1. Sr2BiGaTe5 (#36): HSE06 calculated band gap 1.16 eV
2. Mn6VO12 (R-3): r2SCAN+U calculated band gap 0.00 eV
3. PbMgCo2F8 (#10): HSE06 calculated band gap 4.93 eV
4. EuI3O9 (#14): HSE06 calculated band gap 2.68 eV
5. GaOsO4 (#109): r2SCAN calculated band gap 0.00 eV
6. CsTl2MnBr8 (#10): HSE06 calculated band gap 0.00 eV
7. C10H12F8 (P21/c): HSE06 calculated band gap 8.81 eV
8. K5AgO2Se (#123): HSE06 calculated band gap 2.83 eV
9. Ti2N (R-3m): HSE06 calculated band gap 0.00 eV
10. Ba3Zn3Ga (#12): r2SCAN calculated band gap 0.00 eV
11. LaNiAuGe2 (#119): r2SCAN calculated band gap 0.00 eV
12. Sr2MgAu4In3 (#115): r2SCAN calculated band gap 0.00 eV
13. TiMo3Fe8 (#156): r2SCAN calculated band gap 0.00 eV
14. NiRh4 (#87): r2SCAN calculated band gap 0.00 eV
15. Ag3MnI2F6 (C2/m): HSE06 calculated band gap 0.00 eV
16. SrLaAsSe (#160): HSE06 calculated band gap 1.36 eV
17. Ti3Ni4As4 (#6): HSE06 calculated band gap 0.00 eV
18. Cu2PdSiS4 (#121): HSE06 calculated band gap 0.00 eV
19. ZnIn2SnP4 (#121): GW (G0W0 from r2SCAN) calculated band gap 1.47 eV
20. NaGd2OsO6 (#14): HSE06 calculated band gap 2.65 eV
21. CaN2Br2 (C2/m): HSE06 calculated band gap 6.30 eV
22. Mn2Al3Si2 (#8): HSE06 calculated band gap 0.00 eV
23. C9H5N (#2): HSE06 calculated band gap 3.79 eV
24. Y8Ga3Te4Se (#166): r2SCAN+rVV10 calculated band gap 0.00 eV